First-principles data

Q: What does DFT-LDA give for wurtzite AlN with Sc on 8.33% of the cation sites ((0001) film at +3% biaxial strain, one quasi-random Al44Sc4N48 cell, single domain) (remark: not checked against measurements)?
A: The piezoelectric constant e33 is 2.75 C/m², the piezoelectric constant e31 is -0.58 C/m², the piezoelectric constant e15 is -0.15 C/m² and the piezoelectric constant e31,f of a clamped film is -2.06 C/m².

Task: estimate the r2SCAN meta-GGA result for the polar Pca2₁ phase of ZrO2 with 6.25 cat.% Y and 6.25 cat.% Nb (ε_biax = -2%, (001) film, one Zr28Y2Nb2O64 SQS, monodomain, axes: 1 long, 3 along P (P = 0 in fluorite)) (remark: not checked against measurements).
Answer: piezoelectric constant e33 -0.80 C/m², piezoelectric constant e31 -1.10 C/m², piezoelectric constant e32 -1.95 C/m², piezoelectric constant e15 -0.08 C/m² and piezoelectric constant e24 0.92 C/m²

Task: estimate the r²SCAN+rVV10 result for vacancy-compensated Sc-doped Pca2₁ ZrO2, Sc on 6.25% of cation sites and vacancies on 1.56% of O sites (ε_biax = +3%, (111) film, one Zr30Sc2O63 SQS, monodomain, axes: 1 long, 3 along P (P = 0 in fluorite)) (remark: not checked against measurements; the polar phase is strongly distorted).
Answer: piezoelectric constant e33 -2.03 C/m², piezoelectric constant e31 -3.43 C/m², piezoelectric constant e32 -3.10 C/m², piezoelectric constant e15 -0.34 C/m² and piezoelectric constant e24 1.08 C/m²

Q: What does r2SCAN meta-GGA give for polar o-Hf0.5Zr0.5O2 with 6.25% of the cations replaced by Ge (ε_biax = +2%, (111) film, one Hf15Zr15Ge2O64 SQS, monodomain, axes: 1 long, 3 along P (P = 0 in fluorite)) (remark: not checked against measurements; functionals disagree widely)?
A: The piezoelectric constant e33 is -3.80 C/m².

Task: estimate the DFT-LDA result for o-ZrO2 (Pca2₁, polar) with 4.69% of O sites vacant and uncompensated (zero stress, Zr32O61 supercell, single domain, axis 1 ∥ long axis, axis 3 ∥ P (fluorite reference)) (remark: not checked against measurements).
Answer: piezoelectric constant e33 -2.39 C/m², piezoelectric constant e31 -1.05 C/m², piezoelectric constant e32 -1.64 C/m², piezoelectric constant e15 -0.17 C/m² and piezoelectric constant e24 0.74 C/m²

Task: estimate the r2SCAN meta-GGA result for magnesium- and hafnium-codoped wurtzite AlN, with 8.33% and 8.33% of cation sites occupied, respectively (film orientation (0001), -2% biaxial strain, single quasi-random Al40Mg4Hf4N48 supercell, mono-domain) (remark: not checked against measurements).
Answer: piezoelectric constant e33 1.43 C/m², piezoelectric constant e31 -0.74 C/m², piezoelectric constant e15 -0.44 C/m² and piezoelectric constant e31,f of a clamped film -1.21 C/m²

Q: What does r²SCAN+rVV10 give for wurtzite Al0.67Sc0.33N co-doped with Ca on 4.17% of cation sites and O on 4.17% of anion sites (σ = 0, monodomain, single SQS configuration, Al30Sc16Ca2N46O2) (remark: not checked against measurements)?
A: The piezoelectric constant e33 is 2.89 C/m², the piezoelectric constant e31 is -0.80 C/m², the piezoelectric constant e15 is -0.24 C/m² and the piezoelectric constant e31,f of a clamped film is -2.89 C/m².

Q: What does DFT (PBEsol) give for vacancy-compensated Tb-doped Pca2₁ Hf0.5Zr0.5O2, Tb on 12.5% of cation sites and vacancies on 3.12% of O sites (at zero stress, single quasirandom Hf14Zr14Tb4O62 supercell without domain walls, tensor axes: 1 long axis, 3 along P (P = 0 in fluorite)) (remark: not checked against measurements; functionals disagree widely)?
A: The piezoelectric constant e33 is -0.68 C/m².